Simulation summary

bare W(110) surface versus an amorphous Si3N4 surface with 4.3 NH2 per nm² and 4.3 NH per nm², initial uptake of HfCl4 after the inhibitor acetylacetone (enol) (100 Pa; a full layer wherever it stays), precursor at 10 Pa; transition-state theory on r2SCAN+rVV10 (no better than guessing on published processes) (remark: this method missed its lab check on sticking probabilities; first steps on ideal surfaces, not a film's selectivity; one patch of a glass that a learned potential made; the limits are for a further step that takes 1 s or no time; the slab has a lower form; this approach missed its lab check on selectivity; uptake on Si3N4 may be too high; uptake on W(110) is rough); lower bound on log10 of the ratio of uptake rates, W(110) to Si3N4, at 150 °C: -16.3; lower bound on log10 of the ratio of uptake rates, W(110) to Si3N4, at 250 °C: -16.6; lower bound on log10 of the ratio of uptake rates, W(110) to Si3N4, at 350 °C: -16.8; upper bound on log10 of the uptake-rate ratio, W(110) to Si3N4, at 150 °C: -9.5; upper bound on log10 of the uptake-rate ratio, W(110) to Si3N4, at 250 °C: -8.6; upper bound on log10 of the uptake-rate ratio, W(110) to Si3N4, at 350 °C: -7.9